Calculated properties

Q: What does r²SCAN+rVV10 give for the etch step (*O)SiF3 + HF(g) + NH3(g) → *OH + NH3(g) + SiF4(g) (HF breaking the last Si-O back bond, with NH3 as the proton's relay; once the site has reacted with 2 HF) on α-quartz SiO2(10-10) at 7.6 vicinal silanol groups/nm² (1.31 nm² surface cell) (remark: a proton is already shared or passed in the adsorbed state)?
A: The zero-point vibrational energy (ZPVE) correction to the barrier height from the adsorbed state is -0.06 eV and the zero-point energy correction to the co-adsorption energy of the two reactant molecules is 0.24 eV.

Q: What does r²SCAN+rVV10 give for the reaction NH3(g) → NH2* + H* (dissociative adsorption; NH2 goes to the Ga atom and H to the As atom) at two bonded surface atoms (bare Ga and bare As) on adsorbate-free GaAs(110) (1.35 nm² surface cell)?
A: The ZPE(TS) − ZPE(adsorbed state) is -0.21 eV, the ZPE correction to the transition state energy, referenced to the separated reactants is -0.08 eV, the zero-point energy correction to the adsorption energy before reaction is 0.12 eV and the zero-point vibrational energy (ZPVE) correction to the reaction energy of the product relative to the separated reactants is -0.04 eV.